First-principles data

crystal, system, theory, remark, ¹⁷O quadrupolar coupling constant C_Q [MHz], ηQ
amorphous-phase InGaZnO4, "O atom (bonded to 2 In and 2 Zn; 2.81 Å from the defect) at an O vacancy holding one H (charge -1; as H on metal; the missing O was bonded to 3 In and 1 Ga; nearest metals Ga at 1.5 Å, Zn at 1.9 Å, Ga at 2.2 Å, Zn at 3.2 Å and Ga at 3.3 Å)", DFT (r2SCAN), "such values missed their lab check; a learned potential made the glass; metals trap two of the electrons, and in HSE06 such forms are almost never as stable as charge +1", 3.92, 0.45